DFT results

thermal atomic layer deposition of Ru on Ru(0001) using Ru(PF3)5, NH3 and H2, pulsed in that order, doses: 10 Pa for 2 s then 100 Pa for 10 s then 100 Pa for 10 s, with 5 s purges by a mean-field microkinetic model on RPBE//rev-vdW-DF2 (worse than guessing on published processes) (remark: this model missed its lab check; no growth of Ru; that may be false, as this functional puts deposition too far uphill) -> net Ru deposition per ALD cycle at 100 °C 0.00 atoms/nm², net Ru deposition per ALD cycle at 200 °C 0.00 atoms/nm², net Ru deposition per ALD cycle at 300 °C 0.00 atoms/nm², net Ru deposition per ALD cycle at 400 °C 0.00 atoms/nm²